First-principles data

Formula & Space group & Case & Method & Remark & Result \\
\hline
HfTiGe4 & Amm2 & - & PBEsol & - & density of states N(E) averaged over approximately EF ± 0.2 eV 0.323 states/eV per atom; isotropic shear modulus μ (Hill approximation) 77.51 GPa; polycrystalline Young's modulus (Hill) 191.4 GPa; Poisson's ratio νH in the Hill approximation 0.234; longitudinal wave velocity of the polycrystalline aggregate 5.088 km/s; vt (polycrystal) 2.997 km/s \\
RuIr2Si2 & P-3m1 & - & LDA & - & density of states N(E) averaged over approximately EF ± 0.2 eV 0.535 states/eV per atom \\
V4SiC2S & P-6m2 & - & PBEsol & - & density of states N(E) averaged over approximately EF ± 0.2 eV 0.628 states/eV per atom; isotropic shear modulus μ (Hill approximation) 128.6 GPa; polycrystalline Young's modulus (Hill) 322.5 GPa; second-order elastic constant C11 357.2 GPa; second-order elastic constant C12 121.8 GPa; second-order elastic constant C13 170.7 GPa \\
WGeSi & Cmmm & - & HSE06 & - & density of states N(E) averaged over approximately EF ± 0.2 eV 0.069 states/eV per atom; isotropic shear modulus μ (Hill approximation) 192.9 GPa; polycrystalline Young's modulus (Hill) 447.6 GPa; Poisson's ratio νH in the Hill approximation 0.160; longitudinal wave velocity of the polycrystalline aggregate 6.545 km/s; vt (polycrystal) 4.163 km/s \\
Mg5InGa & P4/mmm & - & LDA & doubtful: the k-mesh, or the interpolation on it, may be too coarse & density of states N(E) averaged over approximately EF ± 0.2 eV 0.338 states/eV per atom \\
W6IrAl & Pm-3 & - & AM05 & - & density of states N(E) averaged over approximately EF ± 0.2 eV 0.834 states/eV per atom \\
Ba2N2H & C2/c & (001) in-plane biaxial strain of -1% & PBEsol & - & density of states N(E) averaged over approximately EF ± 0.2 eV 0.395 states/eV per atom; strain energy Es 0.612 meV/atom; avg. in-plane stress (+ = tension) -0.586 GPa \\
Ru3Zn & P-6m2 & - & r²SCAN+rVV10 & - & density of states N(E) averaged over approximately EF ± 0.2 eV 0.555 states/eV per atom; average Fermi velocity 5.252 10⁵ m/s \\
Mn2B & I4/mcm & - & LDA & - & density of states N(E) averaged over approximately EF ± 0.2 eV 0.790 states/eV per atom \\
Y4In3GaSe2 & Pm & uniaxial [010] strain of +2.4% & WC & - & density of states N(E) averaged over approximately EF ± 0.2 eV 0.244 states/eV per atom \\
Zr3V3SiAs2 & P-62m & - & r2SCAN & - & density of states N(E) averaged over approximately EF ± 0.2 eV 0.387 states/eV per atom; spin polarisation near the Fermi level 7.01 %; maximum local spin moment 1.496 μB \\
Pt7Cu & Fm-3m & - & PBEsol & - & density of states N(E) averaged over approximately EF ± 0.2 eV 1.182 states/eV per atom \\
ZrAu4Zn3 & P4/mmm & - & AM05 & - & density of states N(E) averaged over approximately EF ± 0.2 eV 0.444 states/eV per atom \\
ε-Ag3Sn & Pmmn & (001) in-plane biaxial strain of -1% & WC & - & density of states N(E) averaged over approximately EF ± 0.2 eV 0.279 states/eV per atom \\
TiNb2 & Fd-3m & - & vdW-DF3-opt1 & - & density of states N(E) averaged over approximately EF ± 0.2 eV 2.093 states/eV per atom \\
SnPbGe4 & Imm2 & - & LDA & - & density of states N(E) averaged over approximately EF ± 0.2 eV 0.155 states/eV per atom \\